## Sm2(CN2)3 (C2/m), at 300 K
r2SCAN results
a-axis lattice thermal conductivity of a single 100 nm grain: 3.7 W/(m·K)
lattice contribution to the thermal conductivity along b within one grain of size 100 nm: 4.4 W/(m·K)
intragranular κ_lat along the c axis (grain size 100 nm): 7.6 W/(m·K)

## MgAs2O6 (P-31m), at 600 K
r2SCAN results
a-axis lattice thermal conductivity of a single 100 nm grain: 8.8 W/(m·K)
lattice contribution to the thermal conductivity along b within one grain of size 100 nm: 8.8 W/(m·K)
intragranular κ_lat along the c axis (grain size 100 nm): 3.4 W/(m·K)

## MnCr2Se4 (C2/m), at 300 K
r2SCAN results
a-axis lattice thermal conductivity of a single 100 nm grain: 2.1 W/(m·K)
lattice contribution to the thermal conductivity along b within one grain of size 100 nm: 4.7 W/(m·K)
intragranular κ_lat along the c axis (grain size 100 nm): 3.1 W/(m·K)

## NiSnTeO6 (P-31c), at 300 K
r2SCAN+U results
a-axis lattice thermal conductivity of a single 100 nm grain: 11 W/(m·K)
lattice contribution to the thermal conductivity along b within one grain of size 100 nm: 11 W/(m·K)
intragranular κ_lat along the c axis (grain size 100 nm): 12 W/(m·K)

## γ-MnP4, at 300 K
r2SCAN results
a-axis lattice thermal conductivity of a single 100 nm grain: 23 W/(m·K)
lattice contribution to the thermal conductivity along b within one grain of size 100 nm: 18 W/(m·K)
intragranular κ_lat along the c axis (grain size 100 nm): 17 W/(m·K)

## TiRhSn (Cm), at 300 K
r2SCAN results
a-axis lattice thermal conductivity of a single 100 nm grain: 4.9 W/(m·K)
lattice contribution to the thermal conductivity along b within one grain of size 100 nm: 5.8 W/(m·K)
intragranular κ_lat along the c axis (grain size 100 nm): 3.7 W/(m·K)

## NdScO3 (Pnma), at 600 K
r2SCAN results
a-axis lattice thermal conductivity of a single 100 nm grain: 2.0 W/(m·K)
lattice contribution to the thermal conductivity along b within one grain of size 100 nm: 2.1 W/(m·K)
intragranular κ_lat along the c axis (grain size 100 nm): 2.2 W/(m·K)

## SrTi(PO4)2 (C2/c), at 300 K
r2SCAN results
a-axis lattice thermal conductivity of a single 100 nm grain: 1.6 W/(m·K)
lattice contribution to the thermal conductivity along b within one grain of size 100 nm: 2.9 W/(m·K)
intragranular κ_lat along the c axis (grain size 100 nm): 2.1 W/(m·K)